| crystal | symmetry | case | functional | result | measured |
|---|---|---|---|---|---|
| Ba9(AsO5)(AsO4)5 | P1 | - | r²SCAN+rVV10 | volume 15.3 Å³/atom | - |
| AlP | Pbam | - | r²SCAN+rVV10 | formation energy -0.68 eV/atom | AlP (cubic, F-43m): formation enthalpy -164.4 kJ/mol (298 K) |
| InN | - | - | r2SCAN meta-GGA | net magnetic moment 0.00 μB/atom | - |
| HfGa (001) | Cmcm | - | r2SCAN meta-GGA | work function 4.29 eV | - |
| CdAl2GeAs4 | I-4 | - | HSE06 with spin-orbit coupling | theoretical band gap 1.01 eV | - |
| Na2HfTe3 | C2/m | - | G0W0@r²SCAN (with r²SCAN's spin-orbit coupling added) | theoretical least direct gap by G0W0 with spin-orbit coupling 2.04 eV; theoretical excess of the least direct gap over the band gap by G0W0 with spin-orbit coupling 0.37 eV | - |
| ZnAl26As26Te | F-43m | - | r²SCANh | volume 23.0 Å³/atom | - |
| SrRh2As2 | I4/mmm | (001) surface, another cut | r2SCAN meta-GGA | surface energy 0.71 J/m2 | - |